DFT results

Formula  Symmetry  Theory  Energy separation to the next valence band of the same spin [eV]
La2MnZrS6  P2_1/c  r²SCAN  0.06
ZnNbF6  P312  r²SCAN  0.00
CaLaCr2O6  Pmn21  r2SCAN+U  0.00
AgCuCrF6  C2/c  r2SCAN+U  0.00